Computed values

Within GGA-PBEsol, the neutral O interstitial in tetragonal PtIr<sub>8</sub> (space group I4/mmm) (calculated in a cell of 27 atoms) is found to have an electronic density of states near the Fermi level (within about 0.4 eV) of 0.979 states/eV per atom. tetragonal PdPt<sub>2</sub> (space group I4/mmm) was studied in HSE, where its electronic density of states near the Fermi level (within about 0.4 eV) equals 1.140 states/eV per atom. Within r²SCAN, the tetragonal Al<sub>5</sub>TaTi<sub>4</sub>(110) surface (space group P4/mmm) (7.9 Å thick layer) is found to have an electron work function of 4.11 eV. orthorhombic CuSrO<sub>2</sub> was studied in r²SCAN+D3(BJ)-ATM, where its volume equals 14.1 Å3/atom. Within r²SCAN, rhombohedral RuCo<sub>3</sub>Ta<sub>2</sub> (space group R-3m) (remark: doubtful: it includes the strain energy of another functional's geometry) is found to have an enthalpy of mixing ΔH<sub>mix</sub> from the Fd-3m end members TaCo<sub>2</sub> and TaRu<sub>2</sub> of -33.52 meV/atom. Neutral Ta on the Al site in tetragonal TaTiAlO<sub>6</sub> (space group P4<sub>2</sub>nm) (36-atom cell, chemical potentials of the pure elements) was studied in r²SCAN, where its formation energy E<sub>f</sub> equals 1.92 eV. A Fe substitutional on Zn in monoclinic ZnBa<sub>2</sub>O<sub>3</sub> (space group C2/c) (1/4 substitution) was studied in WC (remark: doubtful: it includes the strain energy of another functional's geometry), where its substitution energy equals 1.14 eV. Within r²SCAN+D3(BJ), a freestanding sheet of orthorhombic LaI<sub>3</sub> (lanthanum iodide) (space group Cmcm) (N = 3 layers) is found to have an ionization potential (IP) of 6.21 eV. Zr6RuTe2 (space group P31m) was studied in PBEsol+DMFT, where its largest paramagnetic-state d-shell local moment at long times equals 0.056 μ_B and its maximum equal-time d-shell moment equals 1.518 μ_B. Within GGA-PBEsol, rhombohedral LiSbO<sub>3</sub> (lithium antimonate) (space group R-3c) is found to have a calculated band-gap energy of 2.10 eV. A neutral Ni monovacancy (next to 2 Cr and 10 Ni) in cubic Ni<sub>7</sub>Cr (space group Fm-3m) (calculated in a cell of 32 atoms) was studied in r²SCAN, where its electronic density of states near the Fermi level (within about 0.4 eV) equals 1.216 states/eV per atom, its near-E<sub>F</sub> spin polarization equals -26.71 %, its net spin magnetic moment per cell equals 28.03 μ_B and its highest spin moment of any atom equals 2.858 μ_B. Within GGA-PBEsol, tetragonal Au<sub>2</sub>WTa<sub>5</sub> (space group P-4m2) is found to have a calculated band-gap energy of 0.00 eV. Cu substituting for Cr in BaCrS2 (space group P4/nmm) (1 in 8) was studied in GGA-PBEsol, where its substitution energy equals -0.10 eV. A neutral S monovacancy (site 4 of 7) in monoclinic SnPt<sub>3</sub>SeS<sub>7</sub> (space group Cm) (24-atom cell, chemical potentials of the pure elements) was studied in PET-MAD-S 1.6+D3(BJ) (machine-learned potential), where its formation energy E<sub>f</sub> equals 2.76 eV. Within r²SCAN, a (100) thin film of Fe<sub>10</sub>Si (approximately 10 Å thick, with Ru on the outermost Fe sites) is found to have a total magnetic moment per atom of 2.28 μ_B/atom. the rhombohedral AuBa<sub>2</sub>P(11-20) surface (space group R3m) (11.4 Å thick layer) was studied in BEEF-vdW (remark: doubtful: it includes the strain energy of another functional's geometry), where its γ<sub>surf</sub> equals 0.53 J/m2. Within GGA-PBEsol, a Se substitutional on S in cubic Ag<sub>4</sub>TeO<sub>4</sub>S (space group P2<sub>1</sub>3) (1/4 substitution) is found to have a substitution energy of 3.17 eV. Within r²SCAN+SOC, the tetragonal Cu<sub>4</sub>Pd<sub>5</sub>(101) surface (space group I4/mmm) (6.7 Å thick layer) (remark: doubtful: it includes the strain energy of another functional's geometry) is found to have a γ<sub>surf</sub> of 1.74 J/m2. A P substitutional on Se (site 1 of 3) in trigonal HgCdSeTe (space group P3m1) (1/9 substitution) was studied in r²SCAN, where its substitution energy equals 1.49 eV. Rh substituting for In in chalcopyrite AgInS2 (space group I-42d) (1 in 8) was studied in r²SCAN (remark: doubtful: the moment doesn't fit the electron count, so bands are partly filled on this k-mesh), where its calculated ε(lowest unoccupied) − ε(highest occupied) equals 0.000 eV. Ba2In3GaO8 (space group R-3m) was studied in GGA-PBEsol, where its electron effective mass m* equals 0.29 mₑ. Within HSE, a neutral Te monovacancy (site 3 of 3) in orthorhombic SnPb<sub>4</sub>Se<sub>2</sub>Te<sub>3</sub> (space group Imm2) (30-atom cell, chemical potentials of the pure elements) is found to have a formation energy E<sub>f</sub> of 2.18 eV. Within GGA-PBEsol, a (001) thin film of Sc<sub>3</sub>GeS<sub>2</sub> (approximately 11 Å thick, {110} in cubic notation, with gallium replacing the outermost scandium) is found to have a calculated band-gap energy of 0.00 eV. Within r²SCAN, the monoclinic Ti<sub>3</sub>Pb<sub>2</sub>O<sub>8</sub>(110) surface (space group C2/m) (5.3 Å thick layer) is found to have an electron affinity of 2.74 eV.